DFT results

When the initial uptake of pentakis(dimethylamido)tantalum after the inhibitor (dimethylamino)trimethylsilane (100 Pa; a layer with a one-molecule gap in each cell wherever it stays, which leaves SiOCH with none) on W(110) (bare) versus SiOCH, represented by methylated amorphous SiO$_2$ with 2.8 Si–CH$_3$ and 1.4 OH per nm² (precursor pressure at the surface 10 Pa) is calculated with transition-state theory on optB88-vdW//r2SCAN+rVV10 (no better than guessing on published processes) (remark: r2SCAN+rVV10 missed its lab check on sticking probabilities; first steps on ideal surfaces, not a film's selectivity; one patch of a glass that a learned potential made; the limits are for a further step that takes 1 s or no time; the slab may have a lower form; this approach missed its lab check on selectivity; uptake on W(110) is rough), the lower bound on the uptake rate on W(110) relative to that on SiOCH at 150 °C, as log10 is -8.2, the lower bound on the uptake rate on W(110) relative to that on SiOCH at 250 °C, as log10 is -10.9, the lower bound on the uptake rate on W(110) relative to that on SiOCH at 350 °C, as log10 is -12.6, the upper bound on log10 of the uptake-rate ratio, W(110) to SiOCH, at 150 °C is 0.0, the upper bound on log10 of the uptake-rate ratio, W(110) to SiOCH, at 250 °C is -5.9 and the upper bound on log10 of the uptake-rate ratio, W(110) to SiOCH, at 350 °C is -6.6.